Calculated properties

Calculations on As2 Se3 V3 [P-62m, No. 189] (shear strain of +1.5% between the [0001] and [1-100] directions) with DFT-PBEsol (remark: not the ground state) yield a mean distance to the nearest neighbour of 2.477 Å, a shortest distance from V to its first shell of neighbours of 2.415 Å and a longest distance from V to its first shell of neighbours of 2.699 Å.
Calculations on In1 N3 Sc1 Y1 [P3m1, No. 156] (shear strain of +3.6% between the [11-20] and [0001] directions) with DFT-PBE yield a mean distance to the nearest neighbour of 2.298 Å, a shortest distance from N to its first shell of neighbours of 2.255 Å and a longest distance from N to its first shell of neighbours of 2.458 Å.
Calculations on Hg6S3Te2Se [P31m] (on the lattice of Cd6S3Te2Se) with DFT-PBE yield a mean distance to the nearest neighbour of 2.629 Å and a mean distance from the Hg site to its 4 nearest neighbours of 2.691 Å.
Calculations on Al4 As1 N3 [P3m1, No. 156] (keeping the Al4N3P lattice) with r²SCAN+D3(BJ) yield a mean distance to the nearest neighbour of 2.004 Å and a mean distance from the As site to its first shell of neighbours of 2.691 Å.
Calculations on Pd1 Pt3 Sn4 Ti4 [P-43m, No. 215] (shear strain of +2.25% between the [110] and [001] directions) with DFT-r2SCAN yield a mean distance to the nearest neighbour of 2.650 Å, a shortest distance from Ti to its first shell of neighbours of 2.646 Å and a longest distance from Ti to its first shell of neighbours of 2.734 Å.
Calculations on Pb2 S6 Ti1 [P-3m1, No. 164] (under biaxial strain of +1.5% in the (0001) plane, other dimensions fixed) with PBE+D3(BJ) yield a mean distance to the nearest neighbour of 2.616 Å, a shortest distance from Pb to its first shell of neighbours of 2.673 Å and a longest distance from Pb to its first shell of neighbours of 2.677 Å.
Calculations on Co5 Ni1 Si3 [Amm2, No. 38] (keeping the Pt5NiSi3 lattice) with DFT-PBEsol yield a mean distance to the nearest neighbour of 2.437 Å and a mean distance from the Co site to its first shell of neighbours of 2.659 Å.
Calculations on S1 Se1 Ti1 [P-3m1, No. 164] (keeping the MoSSe lattice) with PBE+D3(BJ) yield a mean distance to the nearest neighbour of 2.429 Å and a mean distance from the Ti site to its 6 nearest neighbours of 2.459 Å.
With DFT-PBE, we obtain for a 2D sheet of S1 Se5 Zr3 a mean distance to the nearest neighbour of 2.640 Å, a height between the outermost atoms of 3.187 Å, a lattice constant a of 6.535 Å and a mean distance from the Zr site to its 6 nearest neighbours of 2.680 Å.
With DFT-r2SCAN, we obtain for a sheet of HfSiTe a mean distance to the nearest neighbour of 2.763 Å, a height between the outermost atoms of 6.970 Å, a lattice constant a of 3.648 Å and a mean distance from the Hf site to its 8 nearest neighbours of 2.854 Å.
With DFT-PBE, we obtain for C2 Si1 Ti1 [Cm, No. 8] (under biaxial strain of +1.6% in the (001) plane, other dimensions fixed) a mean distance to the nearest neighbour of 1.951 Å, a shortest distance from C to its first shell of neighbours of 1.883 Å and a longest distance from C to its first shell of neighbours of 2.112 Å.
Calculations on Co4 Cr1 Fe1 Ge2 [R-3m, No. 166] (keeping the CrFeRh4Ge2 lattice) with DFT-PBEsol yield a mean distance to the nearest neighbour of 2.559 Å and a mean distance from the Co site to its first shell of neighbours of 2.694 Å.
With DFT-PBEsol, we obtain for a 2D sheet of Mo1 Te4 W1 (ε_biax = +2% in plane) a mean distance to the nearest neighbour of 2.729 Å, a height between the outermost atoms of 4.084 Å, a shortest distance from W to its first shell of neighbours of 2.687 Å and a longest distance from W to its first shell of neighbours of 2.886 Å.
With DFT-PBEsol, we obtain for Ge1 O7 Si1 Y2 [Cm, No. 8] (under biaxial strain of +2% in the (001) plane, other dimensions fixed) a mean distance to the nearest neighbour of 1.800 Å, a shortest distance from O to its first shell of neighbours of 1.651 Å and a longest distance from O to its first shell of neighbours of 1.766 Å.
With DFT-PBEsol, we obtain for Al2 Ga1 In1 Se6 [Pm, No. 6] (shear strain of +4.5% between the [001] and [010] directions) a mean distance to the nearest neighbour of 2.398 Å, a shortest distance from Se to its first shell of neighbours of 2.327 Å and a longest distance from Se to its first shell of neighbours of 2.628 Å.
With DFT-PBEsol, we obtain for Al1 As1 P1 Tl1 [P3m1, No. 156] (keeping the InAlPAs lattice) a mean distance to the nearest neighbour of 2.463 Å and a mean distance from the Tl site to its 4 nearest neighbours of 2.581 Å.
With DFT-PBE, we obtain for As1 B2 In2 N3 [Cm, No. 8] (keeping the In2B2N3P lattice) a mean distance to the nearest neighbour of 1.744 Å and a mean distance from the As site to its 3 nearest neighbours of 2.115 Å.
With DFT-PBEsol, we obtain for Si8 Ti3 Zr1 [C222, No. 21] (uniaxially strained by +2% along [100], zero transverse strain) a mean distance to the nearest neighbour of 2.547 Å, a shortest distance from Si to its first shell of neighbours of 2.518 Å and a longest distance from Si to its first shell of neighbours of 3.327 Å.
Calculations on thortveitite-type In2Si2O7 (keeping the Sc2Si2O7 lattice) with DFT-PBE yield a mean distance to the nearest neighbour of 1.714 Å and a mean distance from the In site to its 6 nearest neighbours of 2.161 Å.
With DFT-PBEsol, we obtain for As1 Cl1 Ga2 [Pmn2_1, No. 31] (shear strain of +3.38% between the [001] and [010] directions) a mean distance to the nearest neighbour of 2.425 Å, a shortest distance from Ga to its first shell of neighbours of 2.357 Å and a longest distance from Ga to its first shell of neighbours of 2.879 Å.
Calculations on K1 O3 Sb1 [Pnma, No. 62] (under biaxial strain of +2.4% in the (100) plane, other dimensions fixed) with DFT-PBEsol yield a mean distance to the nearest neighbour of 2.166 Å, a shortest distance from Sb to its first shell of neighbours of 2.018 Å and a longest distance from Sb to its first shell of neighbours of 2.043 Å.
With DFT-PBE, we obtain for Hf2 Nb1 O8 Si1 [Cmm2, No. 35] (keeping the Hf2TiSiO8 lattice) a mean distance to the nearest neighbour of 1.907 Å and a mean distance from the Nb site to its 6 nearest neighbours of 2.034 Å.
With DFT-PBE, we obtain for Bi1 Pt2 [P4/nmm, No. 129] (under biaxial strain of +1% in the (100) plane, other dimensions fixed) a mean distance to the nearest neighbour of 2.843 Å, a shortest distance from Pt to its first shell of neighbours of 2.801 Å and a longest distance from Pt to its first shell of neighbours of 2.995 Å.
Calculations on C1 Ge5 Pb3 Si3 [P3m1, No. 156] (keeping the Sn3Si3CGe5 lattice) with DFT-PBEsol yield a mean distance to the nearest neighbour of 2.361 Å and a mean distance from the Pb site to its first shell of neighbours of 2.501 Å.
With DFT-PBE, we obtain for BeAl2O4 [Pnma] (+3.38% shear strain between [001] and [100]) a mean distance to the nearest neighbour of 1.704 Å, a shortest distance from O to its first shell of neighbours of 1.576 Å and a longest distance from O to its first shell of neighbours of 1.917 Å.
With DFT-PBEsol, we obtain for Bi1 Cl6 Cs2 In1 [P4/mmm, No. 123] (shear strain of +1.5% between the [110] and [001] directions) a mean distance to the nearest neighbour of 2.928 Å, a shortest distance from Cl to its first shell of neighbours of 2.709 Å and a longest distance from Cl to its first shell of neighbours of 2.819 Å.
Calculations on a 2D sheet of Ga1 In3 Se4 (ε_biax = +4% in plane) with DFT-PBEsol yield a mean distance to the nearest neighbour of 2.579 Å, a height between the outermost atoms of 5.223 Å, a shortest distance from In to its first shell of neighbours of 2.631 Å and a longest distance from In to its first shell of neighbours of 2.766 Å.
Calculations on a 2D sheet of As4 S1 Se5 with DFT-PBEsol yield a mean distance to the nearest neighbour of 2.621 Å, a height between the outermost atoms of 6.378 Å, a lattice constant a of 3.717 Å, a lattice constant b of 6.436 Å and a mean distance from the As site to its 6 nearest neighbours of 2.664 Å.
Calculations on BaVS3 [P63/mmc] (+4.5% shear strain between [0001] and [1-100]) with DFT-PBEsol yield a mean distance to the nearest neighbour of 2.536 Å, a shortest distance from S to its first shell of neighbours of 2.353 Å and a longest distance from S to its first shell of neighbours of 2.359 Å.
With DFT (LDA), we obtain for Mo1 N3 Zr2 [P-3m1, No. 164] (keeping the HfZr2N3 lattice) a mean distance to the nearest neighbour of 2.240 Å and a mean distance from the Mo site to its 6 nearest neighbours of 2.209 Å.
Calculations on CuTi [Cmcm] (on the lattice of CuZr) with DFT-PBEsol yield a mean distance to the nearest neighbour of 2.639 Å and a mean distance from the Ti site to its 13 nearest neighbours of 2.982 Å.
Calculations on Al1 Zr2 [I4/mcm, No. 140] (under biaxial strain of +1.6% in the (001) plane, other dimensions fixed) with DFT-PBEsol yield a mean distance to the nearest neighbour of 2.846 Å, a shortest distance from Zr to its first shell of neighbours of 2.939 Å and a longest distance from Zr to its first shell of neighbours of 3.707 Å.